Relaxed structures from a DFT study of these cases:
- an O vacancy with added NH near the interface of amorphous HfO2 on amorphous In2O3
- an O vacancy near the interface of amorphous HfO2 on amorphous In2O3

They can include metastable forms and reference structures, such as a clean host or a free molecule. Learned potentials proposed many of the starting structures, and made any amorphous part.

A periodic cell (HHf40In52NO157, charge +5, net moment 1 μB), relaxed in r2SCAN:
251
Lattice="11 0 0 0 11 0 0 0 26.2338" pbc="T T T"
O 10.868 9.463 0.044
Hf 7.706 8.117 0.254
O 5.838 9.431 0.265
Hf 5.686 5.385 0.352
O 9.52 7.155 0.36
O 0.042 4.512 0.467
In 1.904 5.599 0.504
O 3.971 6.348 0.529
In 9.77 0.204 0.621
O 1.068 0.738 0.588
O 7.705 0.891 0.709
O 2.753 3.619 0.973
O 2.749 9.519 1.198
In 0.798 2.769 1.294
In 5.765 0.3 1.416
In 4.388 8.213 1.392
O 3.814 1.214 1.589
O 6.528 7.109 1.639
O 8.643 9.376 1.681
O 9.914 1.949 1.869
In 10.678 8.363 1.952
In 7.946 2.861 2.078
O 5.649 4.528 2.132
O 1.513 7.175 2.082
In 2.17 0.124 2.477
O 6.148 1.956 2.673
In 4.235 3.006 2.714
O 1.131 5.045 2.87
O 8.296 4.735 3.018
O 0.247 10.177 3.082
O 1.433 2.017 3.22
O 5.645 10.12 3.24
O 4.315 7.477 3.387
In 7.521 9.177 3.388
In 6.53 5.921 3.472
In 10.179 5.366 3.581
O 10.092 7.479 3.773
In 10.351 1.454 3.9
In 2.499 6.45 3.875
O 8.323 2.029 4.117
O 3.573 4.487 4.161
O 7.233 7.55 4.528
O 2.718 10.57 4.502
In 6.394 0.949 4.596
In 1.669 3.615 4.64
O 4.389 1.987 4.664
O 10.553 3.483 4.657
In 4.286 9.064 4.82
O 7.948 10.457 4.937
In 0.845 9.589 5.051
O 2.296 8.058 5.308
O 6.47 5.003 5.421
In 8.345 3.609 5.507
O 1.425 5.567 5.606
O 10.793 0.497 5.676
O 9.311 5.484 5.668
In 9.025 7.513 5.686
In 4.858 3.7 5.827
In 3.261 0.861 6.142
O 5.152 10.685 6.148
O 6.742 2.405 6.225
O 1.895 2.565 6.434
O 10.418 8.909 6.485
O 4.686 7.899 6.575
In 9.074 10.594 6.638
In 10.885 4.899 6.959
In 2.716 6.742 7.049
In 6.07 6.339 7.118
O 7.631 7.863 7.241
O 4.253 5.177 7.265
O 9.711 3.099 7.38
In 0.416 1.581 7.532
O 4.273 2.309 7.478
O 1.953 10.866 7.609
In 5.789 9.343 7.799
In 6.084 1.372 7.879
O 7.486 10.776 8.027
O 1.637 4.995 8.178
O 10.265 6.487 8.187
O 10.227 0.093 8.386
In 3.04 3.589 8.521
O 7.356 5.187 8.61
In 0.466 9.242 8.557
O 1.828 7.683 8.682
In 8.492 7.084 9.007
O 4.802 10.95 9.016
O 5.762 7.64 9.056
In 8.717 3.478 9.268
O 1.589 2.143 9.386
In 2.748 0.298 9.587
O 6.694 2.454 9.592
In 0.736 6.037 9.717
O 9.654 8.825 9.687
In 8.773 10.82 9.935
O 10.402 4.392 10
O 4.146 4.188 10.181
In 6.1 4.617 10.202
O 1.395 9.973 10.453
O 9.381 1.832 10.599
O 6.889 10.146 10.743
In 5.694 0.88 10.831
In 6.13 8.151 10.955
In 0.382 2.874 11.056
O 8.013 7.163 11.081
O 3.706 1 11.349
O 7.777 4.326 11.374
O 1.603 4.688 11.505
O 0.424 7.111 11.478
O 3.52 7.288 11.794
In 9.676 8.26 11.804
In 3.573 5.143 11.95
In 1.907 8.601 11.893
O 5.67 6.085 12.002
O 9.164 10.312 12.035
In 8.359 2.623 12.361
O 6.751 1.302 12.555
O 1.008 1.586 12.781
O 10.233 3.649 12.864
In 7.634 5.814 12.906
In 0.153 5.502 12.951
O 6.119 8.783 12.959
In 3.125 1.949 13.071
O 4.414 3.539 13.17
In 7.362 10.437 13.253
O 9.409 6.835 13.438
O 0.236 8.995 13.385
In 10.574 10.971 13.366
Hf 4.619 7.601 13.543
O 3.175 9.062 13.53
O 9.265 1.581 14.009
O 7.228 3.838 14.241
O 1.5 3.972 14.245
O 3.784 5.841 14.231
Hf 0.14 2.608 14.63
O 6.351 6.414 14.599
O 3.708 0.841 14.729
O 8.769 9.478 14.665
O 0.643 6.432 14.805
Hf 5.243 4.355 14.853
In 2.328 10.262 14.945
O 0.592 0.458 15.18
O 6.939 0.463 15.233
Hf 10.364 8.049 15.158
Hf 7.987 2.379 15.549
Hf 2.226 5.4 15.547
O 4.982 8.615 15.514
O 9.725 3.705 15.637
O 1.277 8.75 15.883
O 3.516 3.801 15.977
N 4.433 9.569 16.066
O 5.906 2.704 16.209
O 9.007 6.545 16.178
Hf 5.045 0.834 16.33
Hf 7.037 6.836 16.504
Hf 8.181 10.298 16.52
O 9.265 1.021 16.569
O 0.913 2.43 16.611
O 3.211 7.014 16.603
O 5.576 5.363 16.765
O 9.875 9.155 16.901
H 3.932 6.625 17.124
O 7.081 8.675 17.091
Hf 9.402 4.808 17.28
O 8.039 3.306 17.43
O 1.6 4.972 17.407
Hf 0.094 0.795 17.472
O 3.482 0.997 17.579
Hf 2.542 3.109 17.695
Hf 1.967 8.273 17.685
O 6.24 10.999 17.732
Hf 6.25 4.019 18.046
O 0.275 7.231 18.116
O 7.634 5.663 18.211
O 1.004 10.126 18.289
O 4.442 3.289 18.535
O 8.55 10.368 18.691
O 10.515 4.412 18.849
O 3.306 9.254 18.782
O 1.486 1.657 18.983
Hf 9.993 8.747 18.973
O 10.063 1.552 19.069
O 5.678 7.669 19.072
Hf 6.629 9.497 19.07
O 2.735 6.877 19.343
Hf 2.846 0.122 19.416
Hf 1.078 5.774 19.441
O 8.26 7.935 19.486
O 2.18 3.933 19.645
O 6.064 4.5 20.089
Hf 0.202 2.908 20.17
Hf 7.034 6.5 20.265
O 4.926 10.101 20.295
Hf 4.035 8.057 20.394
Hf 8.907 0.58 20.455
Hf 4.159 3.509 20.536
O 10.374 9.982 20.503
O 3.842 1.513 20.64
O 7.151 1.78 20.601
O 0.045 7.454 20.585
O 7.298 10.2 21.005
O 8.491 5.168 21.099
O 0.292 4.87 21.231
O 1.911 10.685 21.242
O 9.556 2.479 21.358
O 5.423 7.004 21.436
Hf 5.692 0.607 21.593
Hf 7.462 3.508 21.771
Hf 0.772 9.072 21.834
O 3.248 4.664 21.915
O 2.662 8.071 21.929
O 1.127 2.425 21.971
O 7.884 7.458 22.041
Hf 9.877 6.413 22.066
O 5.372 2.812 22.174
O 9.248 0.17 22.458
O 9.989 8.475 22.79
O 4.225 10.962 22.802
Hf 2.429 1.005 22.888
Hf 8.094 9.543 22.91
Hf 1.387 4.373 23.016
O 6.433 4.903 22.964
O 0.735 6.447 23.138
Hf 10.206 1.786 23.316
Hf 6.374 6.886 23.385
O 6.765 0.341 23.478
O 8.167 2.869 23.517
Hf 4.471 4.369 23.562
O 6.17 8.9 23.568
O 0.759 0.573 23.835
O 2.994 2.792 23.797
O 4.496 6.433 23.849
O 1.162 9.025 23.873
O 10.793 3.654 24.003
O 9.338 6.209 24.045
Hf 2.598 7.291 23.952
O 2.526 5.192 24.497
Hf 5.013 10.29 24.563
Hf 10.474 7.877 24.808
O 3.102 0.393 24.932
O 3.54 8.869 24.911
O 8.556 9.015 24.852
O 9.34 1.215 25.057
Hf 7.391 1.823 25.098
O 5.075 3.841 25.431
In 9.451 4.648 25.41
O 6.855 6.579 25.372
O 5.484 1.095 25.583
O 1.308 7.312 25.623
Hf 1.81 10.017 25.646
In 3.613 2.219 25.864
O 7.787 3.65 26.231

A periodic cell (HHf40In52NO157, charge +6), relaxed in r2SCAN:
251
Lattice="11 0 0 0 11 0 0 0 26.2338" pbc="T T T"
O 7.788 3.698 0.016
O 10.871 9.48 0.032
Hf 5.734 5.368 0.35
O 9.535 7.15 0.332
Hf 7.716 8.132 0.256
O 5.846 9.428 0.263
O 0.083 4.548 0.446
In 1.933 5.644 0.477
O 4.019 6.345 0.494
In 9.8 0.238 0.627
O 1.074 0.763 0.604
O 7.71 0.925 0.728
O 2.773 3.646 0.987
O 2.793 9.552 1.174
In 5.761 0.295 1.421
In 0.818 2.843 1.388
In 4.385 8.198 1.384
O 3.814 1.225 1.594
O 6.574 7.084 1.631
O 8.668 9.377 1.668
O 9.932 1.983 1.885
In 10.739 8.323 1.93
In 7.942 2.839 2.086
O 5.653 4.518 2.133
O 1.519 7.119 2.062
In 2.176 0.114 2.477
O 6.141 1.945 2.694
In 4.238 3.007 2.723
O 1.053 4.797 2.939
O 8.255 4.665 3.15
O 0.258 10.146 3.077
O 5.659 10.097 3.238
O 1.429 1.956 3.273
O 4.338 7.413 3.372
In 7.551 9.165 3.371
In 6.457 5.94 3.482
In 10.163 5.346 3.607
In 2.45 6.401 3.813
O 10.072 7.456 3.751
In 10.353 1.41 3.909
O 8.324 1.955 4.11
O 3.559 4.477 4.169
O 7.213 7.553 4.528
O 2.739 10.528 4.501
In 6.387 0.913 4.599
O 4.38 1.973 4.671
O 10.514 3.427 4.746
In 1.656 3.573 4.667
In 4.296 9.015 4.798
In 0.858 9.552 5.039
O 7.947 10.41 4.96
O 2.302 8.011 5.272
In 8.3 3.623 5.413
O 6.43 5.01 5.425
O 1.402 5.549 5.598
O 10.818 0.459 5.685
O 9.289 5.481 5.685
In 9.007 7.511 5.669
In 4.842 3.683 5.834
In 3.271 0.829 6.136
O 5.168 10.669 6.146
O 6.744 2.408 6.203
O 1.919 2.547 6.46
O 10.428 8.875 6.485
O 4.679 7.884 6.579
In 9.093 10.574 6.639
In 10.864 4.864 6.945
In 2.698 6.711 7.02
In 6.06 6.329 7.111
O 7.621 7.858 7.239
O 4.242 5.159 7.289
O 9.742 3.065 7.423
In 0.424 1.566 7.535
O 4.286 2.284 7.487
O 1.971 10.845 7.611
In 5.804 9.334 7.771
In 6.109 1.365 7.861
O 7.508 10.769 8.04
O 1.615 4.954 8.179
O 10.248 6.437 8.206
O 10.249 0.069 8.391
In 3.039 3.568 8.511
In 0.479 9.225 8.54
O 7.352 5.192 8.609
O 1.818 7.648 8.668
In 8.482 7.078 9.002
O 4.835 10.946 9.024
O 5.774 7.659 9.074
In 8.73 3.475 9.257
O 1.603 2.118 9.406
In 2.773 0.277 9.574
O 6.721 2.46 9.577
In 0.731 6.019 9.711
O 9.654 8.81 9.679
In 8.796 10.825 9.926
O 10.378 4.399 10.065
O 4.169 4.093 10.202
In 6.101 4.617 10.183
O 1.421 9.945 10.432
O 9.395 1.83 10.613
In 5.703 0.925 10.815
O 6.914 10.197 10.795
In 6.172 8.225 10.942
In 0.393 2.849 11.06
O 8.002 7.173 11.097
O 3.721 0.917 11.376
O 7.759 4.347 11.387
O 1.591 4.662 11.498
O 0.42 7.102 11.485
O 3.489 7.188 11.74
In 9.688 8.264 11.784
In 1.93 8.566 11.849
In 3.557 5.038 11.95
O 5.656 6.076 12.045
O 9.176 10.3 12.023
In 8.365 2.644 12.348
O 6.74 1.345 12.561
O 1.029 1.573 12.826
O 10.242 3.648 12.871
In 0.16 5.497 12.947
In 7.641 5.828 12.918
O 6.081 8.807 12.979
In 3.156 1.853 13.094
O 4.399 3.474 13.219
In 7.345 10.466 13.222
O 9.414 6.875 13.444
Hf 4.628 7.493 13.424
O 0.329 9.058 13.417
In 10.499 10.975 13.417
O 3.197 8.954 13.531
O 9.252 1.61 14.011
O 3.788 5.812 14.229
O 7.229 3.89 14.257
O 1.494 4.006 14.263
Hf 0.154 2.626 14.633
O 6.333 6.472 14.625
O 8.805 9.545 14.634
O 3.713 0.651 14.752
O 0.651 6.443 14.789
In 2.151 10.164 14.795
Hf 5.246 4.373 14.869
O 0.567 0.471 15.213
O 6.919 0.496 15.24
Hf 10.347 8.03 15.159
Hf 8 2.402 15.548
O 5.049 8.902 15.483
O 9.726 3.715 15.635
Hf 2.233 5.427 15.551
O 1.229 8.717 15.907
O 3.517 3.796 15.981
N 4.404 9.685 16.014
O 5.927 2.756 16.216
O 9.029 6.53 16.167
Hf 5.017 0.955 16.357
Hf 7.075 6.815 16.524
O 3.274 7.112 16.543
Hf 8.171 10.316 16.504
O 9.263 1.026 16.567
O 0.907 2.469 16.622
O 5.592 5.371 16.776
O 9.819 9.121 16.893
O 7.004 8.685 17.006
H 3.954 6.7 17.101
Hf 9.42 4.801 17.291
O 8.051 3.306 17.444
O 1.638 5.035 17.413
Hf 0.103 0.822 17.482
O 3.455 1.059 17.576
Hf 2.537 3.141 17.715
Hf 1.958 8.282 17.7
O 6.138 10.967 17.699
Hf 6.269 4.038 18.072
O 0.249 7.235 18.122
O 7.664 5.664 18.224
O 0.986 10.121 18.287
O 4.453 3.311 18.532
O 3.368 9.306 18.67
O 8.502 10.391 18.659
O 10.547 4.419 18.843
O 1.482 1.673 18.991
O 5.674 7.674 19.049
Hf 9.976 8.754 18.966
O 10.057 1.568 19.067
Hf 6.609 9.5 19.071
O 2.711 6.942 19.312
Hf 2.85 0.141 19.414
Hf 1.069 5.801 19.458
O 8.223 7.963 19.45
O 2.185 3.96 19.647
O 6.058 4.53 20.095
Hf 0.199 2.922 20.186
Hf 7.027 6.518 20.281
O 4.907 10.096 20.306
Hf 8.891 0.604 20.448
Hf 4.037 8.092 20.381
Hf 4.162 3.527 20.542
O 10.346 10 20.483
O 3.857 1.526 20.613
O 7.136 1.805 20.584
O 0.027 7.472 20.578
O 7.284 10.222 20.99
O 8.49 5.184 21.09
O 0.288 4.887 21.233
O 1.905 10.706 21.219
O 9.544 2.5 21.356
O 5.409 7.046 21.421
Hf 5.686 0.628 21.601
Hf 7.457 3.527 21.774
Hf 0.76 9.097 21.821
O 3.244 4.68 21.911
O 2.648 8.092 21.895
O 1.127 2.446 21.971
O 7.875 7.477 22.025
Hf 9.87 6.427 22.071
O 5.365 2.827 22.173
O 9.237 0.194 22.446
O 9.981 8.498 22.777
O 4.213 10.986 22.798
Hf 2.416 1.026 22.903
O 6.421 4.935 22.936
Hf 8.089 9.568 22.91
Hf 1.381 4.39 23.026
O 0.733 6.471 23.134
Hf 10.185 1.812 23.329
Hf 6.37 6.912 23.392
O 6.755 0.367 23.471
O 8.145 2.885 23.519
Hf 4.465 4.393 23.564
O 6.166 8.926 23.551
O 0.742 0.605 23.84
O 2.98 2.816 23.802
O 4.491 6.458 23.823
O 1.165 9.065 23.844
Hf 2.599 7.324 23.927
O 10.772 3.685 23.994
O 9.332 6.234 24.034
O 2.53 5.222 24.492
Hf 5.01 10.309 24.56
Hf 10.477 7.908 24.792
O 8.555 9.029 24.841
O 3.095 0.416 24.928
O 3.542 8.892 24.886
O 9.318 1.23 25.059
Hf 7.377 1.858 25.116
O 5.098 3.835 25.413
In 9.464 4.708 25.439
O 6.864 6.594 25.358
O 5.483 1.099 25.594
O 1.325 7.367 25.6
Hf 1.812 10.031 25.65
In 3.602 2.234 25.876

A periodic cell (HHf40In52NO157, charge +6), relaxed in r2SCAN:
251
Lattice="11 0 0 0 11 0 0 0 26.2338" pbc="T T T"
O 7.771 3.714 0.044
O 10.853 9.525 0.026
Hf 7.685 8.153 0.323
O 5.771 9.405 0.312
O 0.028 4.554 0.433
Hf 5.756 5.391 0.387
O 9.538 7.226 0.377
O 4.011 6.327 0.46
O 1.021 0.849 0.57
In 1.875 5.644 0.593
In 9.76 0.256 0.696
O 7.671 0.942 0.755
O 2.74 3.665 0.98
O 2.764 9.748 1.092
In 0.771 2.884 1.422
In 4.077 8.185 1.358
In 5.7 0.292 1.461
O 3.776 1.278 1.611
O 6.645 7.001 1.614
O 8.636 9.44 1.674
O 9.887 2.006 1.937
In 10.824 8.325 1.923
O 1.739 7.306 2.013
In 7.899 2.868 2.122
O 5.641 4.528 2.156
In 2.133 0.175 2.497
O 6.108 1.957 2.706
In 4.225 3.037 2.74
O 1.046 4.803 2.89
O 0.249 10.159 3.05
O 8.227 4.689 3.188
O 1.363 1.975 3.298
O 5.645 10.171 3.312
O 4.373 7.44 3.352
In 7.546 9.265 3.395
In 6.377 6.018 3.494
In 10.166 5.346 3.595
O 10.176 7.462 3.749
In 2.415 6.421 3.785
In 10.304 1.491 3.988
O 8.275 2.005 4.141
O 3.552 4.519 4.166
O 7.254 7.606 4.476
O 2.715 10.566 4.513
In 6.356 0.96 4.642
In 1.652 3.602 4.649
O 4.348 2.01 4.692
In 4.284 9.054 4.793
O 10.496 3.476 4.866
In 0.833 9.562 5.014
O 7.945 10.476 4.994
O 2.304 8.041 5.231
In 8.187 3.726 5.353
O 6.364 5.081 5.423
O 1.384 5.585 5.567
In 9.016 7.545 5.638
O 10.806 0.47 5.709
O 9.239 5.522 5.66
In 4.8 3.718 5.854
In 3.249 0.857 6.164
O 6.706 2.479 6.238
O 5.142 10.715 6.178
O 1.907 2.566 6.457
O 10.426 8.891 6.487
O 4.658 7.932 6.582
In 9.085 10.584 6.675
In 10.831 4.821 6.847
In 2.674 6.736 6.961
In 6.021 6.373 7.134
O 7.601 7.9 7.186
O 4.202 5.203 7.287
O 4.27 2.319 7.52
In 0.416 1.594 7.562
O 9.815 3.089 7.605
O 1.962 10.881 7.667
In 5.774 9.387 7.793
In 6.103 1.425 7.918
O 1.557 4.943 8.14
O 7.484 10.807 8.055
O 10.116 6.303 8.194
O 10.229 0.098 8.424
In 3.005 3.599 8.521
In 0.51 9.317 8.536
O 7.344 5.182 8.617
O 1.762 7.674 8.579
In 8.41 7.128 8.957
O 5.826 7.687 9.058
O 4.809 10.98 9.072
O 1.592 2.137 9.421
In 8.845 3.616 9.385
In 2.775 0.325 9.645
In 0.669 6.081 9.577
O 9.655 8.828 9.626
O 6.711 2.421 9.67
In 8.742 10.851 9.942
O 4.153 4.189 10.159
In 6.114 4.511 10.152
O 10.437 4.529 10.407
O 1.447 9.938 10.469
O 9.422 1.844 10.647
O 6.874 10.172 10.787
In 5.663 0.904 10.908
In 6.137 8.189 10.973
In 0.436 2.758 11.113
O 8.009 7.172 11.061
O 7.782 4.287 11.382
O 0.51 7.078 11.389
O 3.675 1.03 11.456
O 1.738 4.457 11.657
In 9.733 8.239 11.668
O 3.598 7.285 11.777
In 3.646 5.1 11.948
In 1.979 8.557 11.885
O 5.684 6.09 12.019
O 9.125 10.241 12.064
In 8.38 2.59 12.41
O 6.768 1.282 12.623
In 0.093 5.381 12.656
O 0.98 1.425 12.811
In 7.637 5.801 12.848
O 10.274 3.53 12.979
O 6.145 8.774 13.028
In 3.063 2.041 13.175
O 4.544 3.485 13.191
O 9.438 6.801 13.313
O 0.261 8.932 13.274
In 7.381 10.424 13.316
In 10.554 10.902 13.356
Hf 4.687 7.503 13.537
O 3.214 8.92 13.665
O 9.255 1.49 14.058
O 3.812 5.762 14.207
O 1.708 3.603 14.278
O 7.299 3.817 14.258
O 0.667 6.222 14.554
O 6.404 6.353 14.567
Hf 0.149 2.48 14.693
O 3.658 0.762 14.783
O 8.879 9.379 14.843
Hf 5.311 4.323 14.855
Hf 10.359 7.822 14.92
In 2.215 10.205 14.86
O 0.541 0.35 15.218
O 7.009 0.457 15.299
Hf 2.206 5.244 15.431
Hf 8.03 2.382 15.583
O 9.799 3.675 15.675
O 5.251 8.362 15.76
O 1.097 8.591 15.754
O 3.587 3.783 16.029
N 4.758 9.471 15.99
O 9.065 6.545 16.102
O 5.951 2.691 16.243
Hf 5.043 0.852 16.289
Hf 7.08 6.848 16.483
O 3.122 6.89 16.497
O 9.302 1.094 16.648
Hf 8.259 10.348 16.617
O 0.953 2.286 16.664
O 3.68 9.502 16.67
O 5.621 5.396 16.759
H 3.929 6.572 16.931
O 7.373 8.612 17.24
Hf 9.468 4.82 17.265
O 1.485 4.931 17.303
O 10.182 9.716 17.289
O 8.069 3.357 17.448
Hf 1.862 8.184 17.505
Hf 0.116 0.654 17.554
O 3.631 1.145 17.694
Hf 2.555 3.106 17.697
O 6.144 10.827 17.658
Hf 6.285 4.078 18.063
O 0.168 7.225 18.059
O 7.699 5.726 18.194
O 1.633 10.041 18.303
O 4.453 3.429 18.571
O 8.371 10.422 18.818
O 10.504 4.432 18.888
O 10.086 1.513 19.116
O 1.506 1.653 19.051
O 5.645 7.569 19.052
Hf 9.91 8.72 19.063
Hf 6.54 9.443 19.089
O 2.641 7.109 19.209
Hf 1.034 5.776 19.418
Hf 2.916 0.218 19.461
O 2.189 4.006 19.607
O 8.177 8.005 19.643
O 4.449 9.801 19.826
O 6.115 4.522 20.12
Hf 0.202 2.912 20.196
Hf 7.034 6.496 20.325
Hf 8.832 0.633 20.447
O 10.432 10.017 20.427
Hf 4.013 7.911 20.459
O 7.157 1.859 20.626
Hf 4.198 3.563 20.557
O 0.031 7.463 20.555
O 3.9 1.559 20.718
O 6.99 10.256 21.039
O 8.528 5.213 21.114
O 0.316 4.891 21.212
O 1.922 10.711 21.247
O 9.553 2.514 21.386
O 5.419 7.004 21.471
Hf 5.736 0.794 21.81
Hf 7.51 3.573 21.818
Hf 0.786 9.097 21.833
O 1.17 2.451 21.942
O 3.288 4.742 21.88
O 2.633 8.06 21.925
Hf 9.9 6.441 22.099
O 7.856 7.484 22.11
O 5.422 2.869 22.238
O 9.188 0.162 22.409
O 9.982 8.507 22.758
O 4.234 10.898 22.757
Hf 2.444 1.032 22.875
Hf 8.058 9.534 22.934
Hf 1.401 4.379 23.009
O 6.442 4.972 22.96
O 0.76 6.457 23.096
Hf 10.157 1.785 23.358
O 6.751 0.441 23.544
Hf 6.371 6.927 23.464
O 8.164 2.91 23.57
Hf 4.462 4.435 23.602
O 6.14 8.951 23.598
O 0.75 0.598 23.823
O 3.01 2.838 23.751
O 4.48 6.495 23.858
O 1.141 9.054 23.865
O 10.79 3.654 23.963
Hf 2.556 7.302 23.997
O 9.365 6.234 24.058
O 2.541 5.202 24.476
Hf 4.962 10.276 24.632
Hf 10.447 7.931 24.835
O 8.517 9.02 24.834
O 3.104 0.478 24.865
O 3.474 8.913 24.935
O 9.291 1.212 25.077
Hf 7.344 1.883 25.186
O 5.126 3.834 25.416
In 9.448 4.662 25.4
O 6.897 6.594 25.376
O 5.451 1.089 25.632
O 1.248 7.274 25.604
Hf 1.734 10.179 25.604
In 3.594 2.273 25.887

A periodic cell (HHf40In52NO157, charge +5, net moment 1 μB), relaxed in r2SCAN:
251
Lattice="11 0 0 0 11 0 0 0 26.2338" pbc="T T T"
O 7.771 3.728 0.044
O 10.857 9.528 0.023
Hf 7.69 8.155 0.311
O 5.778 9.407 0.312
O 0.036 4.559 0.424
Hf 5.771 5.391 0.384
O 9.542 7.223 0.363
O 4.024 6.33 0.455
O 1.025 0.851 0.576
In 1.885 5.648 0.567
In 9.767 0.261 0.689
O 7.676 0.949 0.752
O 2.742 3.669 0.98
O 2.766 9.739 1.096
In 0.772 2.895 1.433
In 4.097 8.189 1.353
In 5.705 0.295 1.458
O 3.776 1.278 1.61
O 6.66 6.998 1.614
O 8.641 9.438 1.667
O 9.89 2.008 1.939
In 10.823 8.317 1.918
O 1.729 7.288 2.009
In 7.9 2.868 2.124
O 5.64 4.53 2.156
In 2.134 0.172 2.498
O 6.108 1.957 2.707
In 4.225 3.035 2.742
O 1.037 4.784 2.896
O 0.252 10.148 3.049
O 8.228 4.684 3.192
O 1.363 1.968 3.302
O 4.372 7.437 3.346
O 5.651 10.165 3.304
In 7.553 9.255 3.389
In 6.386 6.01 3.498
In 10.166 5.341 3.611
O 10.16 7.457 3.744
In 2.413 6.411 3.78
In 10.301 1.484 3.99
O 8.272 2 4.141
O 3.546 4.513 4.167
O 7.249 7.604 4.481
O 2.716 10.557 4.513
In 6.355 0.949 4.644
O 4.346 2.003 4.691
In 1.645 3.594 4.66
In 4.286 9.044 4.796
O 10.489 3.465 4.869
In 0.832 9.556 5.018
O 7.952 10.468 4.986
O 2.301 8.03 5.225
In 8.193 3.711 5.372
O 6.367 5.072 5.43
O 1.369 5.58 5.564
In 9.008 7.538 5.649
O 10.803 0.46 5.707
O 9.237 5.515 5.668
In 4.801 3.71 5.855
In 3.248 0.845 6.17
O 6.703 2.465 6.241
O 5.139 10.699 6.171
O 1.899 2.547 6.457
O 10.424 8.882 6.484
O 4.656 7.92 6.577
In 9.082 10.573 6.677
In 10.823 4.817 6.869
In 2.667 6.726 6.961
In 6.012 6.357 7.16
O 7.601 7.883 7.202
O 4.19 5.191 7.279
O 4.266 2.313 7.514
In 0.408 1.581 7.57
O 9.794 3.074 7.592
O 1.955 10.869 7.668
In 5.771 9.372 7.808
In 6.094 1.417 7.927
O 7.477 10.8 8.044
O 1.557 4.929 8.136
O 10.137 6.318 8.2
O 10.222 0.081 8.425
In 3.006 3.588 8.533
O 7.333 5.158 8.629
O 1.766 7.658 8.583
In 0.502 9.293 8.552
In 8.414 7.101 8.972
O 5.796 7.654 9.046
O 4.793 10.967 9.056
O 1.587 2.128 9.424
In 8.82 3.573 9.389
In 0.687 6.053 9.601
O 9.649 8.815 9.632
In 2.762 0.31 9.653
O 6.697 2.396 9.683
In 8.729 10.821 9.951
O 4.138 4.19 10.163
In 6.107 4.502 10.193
O 10.423 4.5 10.369
O 1.438 9.922 10.476
O 9.417 1.816 10.642
O 6.855 10.1 10.74
In 5.667 0.839 10.911
In 6.073 8.113 10.983
In 0.43 2.767 11.117
O 7.997 7.153 11.059
O 7.801 4.246 11.383
O 0.501 7.079 11.392
O 3.68 1.003 11.453
O 1.719 4.524 11.608
In 9.714 8.23 11.681
O 3.652 7.342 11.781
In 1.978 8.553 11.912
In 3.641 5.136 11.951
O 5.697 6.018 11.966
O 9.122 10.244 12.074
In 8.377 2.549 12.415
O 6.778 1.22 12.618
In 0.084 5.388 12.676
O 0.982 1.435 12.797
In 7.634 5.77 12.841
O 10.269 3.527 12.967
O 6.168 8.733 13.019
In 3.072 2.009 13.182
O 4.527 3.477 13.176
O 9.421 6.782 13.319
O 0.22 8.9 13.27
In 7.395 10.381 13.357
In 10.587 10.887 13.361
Hf 4.682 7.548 13.636
O 3.186 8.935 13.677
O 9.267 1.481 14.068
O 7.288 3.774 14.238
O 3.794 5.757 14.179
O 1.693 3.611 14.253
O 6.4 6.296 14.548
O 0.638 6.214 14.576
Hf 0.141 2.484 14.693
O 3.698 0.783 14.792
Hf 5.299 4.294 14.84
Hf 10.338 7.825 14.939
O 8.863 9.389 14.85
In 2.296 10.208 14.973
O 0.576 0.354 15.213
O 7.02 0.454 15.322
Hf 2.196 5.242 15.426
Hf 8.02 2.384 15.592
O 9.793 3.701 15.673
O 5.216 8.238 15.676
O 1.071 8.582 15.757
O 3.571 3.783 16.017
N 4.841 9.454 16.035
O 9.001 6.596 16.114
O 5.937 2.68 16.243
Hf 5.069 0.781 16.332
O 3.115 6.852 16.5
Hf 6.971 6.912 16.466
Hf 8.278 10.369 16.64
O 9.316 1.123 16.656
O 0.953 2.298 16.659
O 5.577 5.402 16.746
O 3.634 9.511 16.683
H 3.958 6.554 16.876
Hf 9.43 4.865 17.249
O 7.325 8.679 17.239
O 1.483 4.927 17.304
O 10.189 9.735 17.27
O 8.056 3.384 17.439
Hf 1.936 8.225 17.473
Hf 0.124 0.672 17.554
O 3.619 1.156 17.7
Hf 2.555 3.114 17.692
O 6.224 10.992 17.796
Hf 6.264 4.087 18.043
O 0.203 7.256 18.047
O 7.641 5.752 18.186
O 1.603 10.064 18.324
O 4.44 3.441 18.572
O 8.425 10.409 18.842
O 10.481 4.472 18.873
O 5.649 7.6 19.044
O 10.09 1.535 19.12
O 1.507 1.674 19.057
Hf 9.948 8.738 19.054
Hf 6.555 9.482 19.082
O 2.655 7.135 19.208
Hf 2.922 0.228 19.442
Hf 1.038 5.805 19.382
O 2.183 4.025 19.606
O 8.218 7.994 19.618
O 4.464 9.83 19.856
O 6.114 4.521 20.116
Hf 0.201 2.945 20.183
Hf 7.043 6.507 20.281
O 10.45 10.033 20.442
Hf 8.85 0.642 20.452
Hf 4.03 7.928 20.452
O 7.17 1.863 20.638
Hf 4.193 3.574 20.554
O 0.049 7.48 20.554
O 3.898 1.572 20.721
O 7.011 10.264 21.047
O 8.523 5.226 21.111
O 0.316 4.917 21.204
O 1.933 10.725 21.253
O 9.559 2.536 21.389
O 5.431 6.995 21.455
Hf 5.736 0.8 21.793
Hf 7.51 3.584 21.813
Hf 0.798 9.111 21.826
O 1.168 2.471 21.938
O 3.287 4.75 21.885
O 2.65 8.072 21.928
Hf 9.902 6.46 22.079
O 7.862 7.504 22.095
O 5.422 2.876 22.236
O 9.196 0.178 22.418
O 9.99 8.522 22.755
O 4.238 10.912 22.761
Hf 2.445 1.045 22.867
Hf 8.066 9.545 22.924
Hf 1.4 4.399 22.997
O 6.445 4.97 22.975
O 0.757 6.475 23.1
Hf 10.165 1.805 23.352
Hf 6.379 6.932 23.441
O 6.75 0.453 23.541
O 8.168 2.922 23.569
Hf 4.465 4.442 23.6
O 6.147 8.958 23.597
O 0.755 0.618 23.823
O 3.012 2.848 23.754
O 4.484 6.505 23.845
O 1.149 9.07 23.863
O 10.794 3.674 23.961
O 9.363 6.246 24.043
Hf 2.566 7.318 23.986
O 2.541 5.217 24.475
Hf 4.97 10.289 24.622
Hf 10.455 7.938 24.82
O 8.525 9.03 24.831
O 3.106 0.483 24.867
O 3.484 8.921 24.933
O 9.298 1.23 25.078
Hf 7.35 1.891 25.178
O 5.125 3.839 25.418
In 9.451 4.679 25.395
O 6.894 6.604 25.366
O 5.456 1.095 25.633
O 1.258 7.295 25.599
Hf 1.742 10.179 25.605
In 3.594 2.277 25.885
